DFT results

crystal  symmetry  theory  result
Ca2Rh3ZnAs4  P-4m2, no. 115  DFT-r2SCAN  (ρλ)_max (worst transport axis) 37.0 ×10⁻¹⁶ Ω m²
Na2MoBr6  R-3  r2SCAN+U+rVV10  magnetic Curie temperature 18 K; mean-field transition temperature TMF 23 K; TCW 23 K; magnon band width 9.2 meV; spin-wave stiffness coefficient 48 meV Å²; magnetic exchange stiffness (Aex) 0.15 pJ/m